DFT results

With RPBE + transition-state theory with r²SCAN vibrations, we obtain for a Wᵢ center in tungsten silicide (I4/mmm, No. 139) (remark: the same calculation in r2SCAN missed its lab check on diffusion in compounds; its lowest form is W on Si's site plus Si interstitial; a lower path may exist) a log10 of the defect's own diffusion coefficient in cm²/s at 300 °C (in the basal plane) of -15.6.